Simulation summary

formula & theory & E_mig [eV] \\
\hline
Si migration along O-Si⁴⁺-O at the Si(001)/SiO₂ interface (model A, around site 17, Si-O-Si angles 142° and 165°) & HSE06 (VASP, on relaxed structures) & 0.31 \\